Simulation summary

bare C54-TiSi2(001), Al atom (in C2H6Al; bonded to 2 C, and to 2 Si and 2 Ti of the surface) of reacted AlHMe2 (split into C2H6Al (on Si and Ti) and H (on Si and Ti)), coverage 0.64 per nm² by r²SCAN+rVV10 (remark: the thin slab distorts; the surface is metastable, as it has a lower form; other products may be lower) → distance from Al to its nearest bonded C neighbour 1.99 angstrom, distance from Al to its farthest bonded C neighbor 2.00 angstrom, shortest Al–Si bond length to the surface 2.44 angstrom, max. Al-Si bond length (adsorbate-substrate) 2.47 angstrom, shortest Al–Ti bond length to the surface 2.95 angstrom, max. Al-Ti bond length (adsorbate-substrate) 2.97 angstrom